amorphous Al2O3 surface bearing 7.2 OH groups per nm², tetrakis(dimethylamido)molybdenum adsorbed on a full inhibitor layer of bis(dimethylamino)dimethylsilane (bound by SiMe2(NMe2)2 + H* → SiC4H12N* + C2H7N; 1.8 per nm²), less one molecule per cell,, at a gas pressure of 10 Pa, in a 1.11 nm² simulation cell by transition-state theory on optB88-vdW//r2SCAN+rVV10 (remark: not checked against measurements; its electronic state is in doubt; one patch of a glass that a learned potential made; the slab has a lower form; with estimated vibrations) -> log₁₀ of the equilibrium fractional surface coverage of the undissociated molecule at 250 °C, reactions excluded -4.4